Crystal, Case, Theory, Remark, Result
melt-quenched amorphous In0.85Sn0.08Al0.07O1.54, -, r2SCAN+rVV10, a learned potential made the glass; this method failed its lab check; its conductivities tend to be low, κ_AF at 600 K 0.901 W/(m·K)
"melt-quenched amorphous O-Hf-Si (16.7 at.% Hf and 16.7 at.% Si, balance O)", "iridium dopant on a hafnium site, averaged over sites", HSE06, this method missed its lab check; a learned potential made the glass; only 3 of 6 sites gave a value, "unrelaxed charge transition level from E_VBM, -1 → -2 in the -1 geometry 5.83 eV; vertical charge transition level below the CBM, charge -1 to -2 0.12 eV"
"melt-quenched amorphous C-N-Si (7 at.% N and 6 at.% Si, balance C, mass density 2.672 g cm⁻³)", -, r2SCAN+rVV10, a learned potential made the glass, elastic modulus (E) 374.642 GPa; mean number of nearest neighbours 3.317; mean bond distance 1.516 Å; formation energy per atom (E_form) 0.483 eV/atom; pressure (p) 3.603 GPa
"melt-quenched amorphous O-Ta (28.6 at.% Ta, balance O)", "silicon dopant on a tantalum site, averaged over sites", HSE06, this method failed its lab check; a learned potential made the glass; the carrier often lies away from the defect, (0/-) thermodynamic transition level above the valence band edge 1.20 eV; (0/-) thermodynamic transition level below the conduction band edge 3.68 eV; (-/2-) thermodynamic transition level above the valence band edge 4.67 eV; (-/2-) thermodynamic transition level below the conduction band edge 0.22 eV; (2-/3-) thermodynamic transition level above the valence band edge 4.75 eV; (2-/3-) thermodynamic transition level below the conduction band edge 0.13 eV
melt-quenched amorphous Te0.82Ge0.18, -, r2SCAN+rVV10, a learned potential made the glass; this method failed its lab check; its conductivities tend to be low, κ_AF at 100 K 0.121 W/(m·K); κ_AF at 150 K 0.124 W/(m·K); κ_AF at 200 K 0.126 W/(m·K); κ_AF at 250 K 0.126 W/(m·K); κ_AF at 400 K 0.127 W/(m·K); κ_AF at 500 K 0.127 W/(m·K)
melt-quenched amorphous Te0.48Ge0.28Se0.24, -, r2SCAN+rVV10, a learned potential made the glass; this method failed its lab check; its conductivities tend to be low, κ_AF at 100 K 0.122 W/(m·K); κ_AF at 150 K 0.127 W/(m·K); κ_AF at 200 K 0.129 W/(m·K); κ_AF at 250 K 0.130 W/(m·K); κ_AF at 400 K 0.131 W/(m·K); κ_AF at 500 K 0.131 W/(m·K)
amorphous C62N16Si14H8 at 2.370 g/cm³, -, r2SCAN+rVV10, a learned potential made the glass; this method failed its lab check; its conductivities tend to be low, κ_AF at 600 K 1.65 W/(m·K)
melt-quenched amorphous Se0.76Si0.15Sn0.09, -, r2SCAN+rVV10, a learned potential made the glass, mass density (ρ) 4.082 g/cm^3; elastic modulus (E) 14.272 GPa; mean number of nearest neighbours 2.500; mean bond distance 2.391 Å; formation energy per atom (E_form) -0.240 eV/atom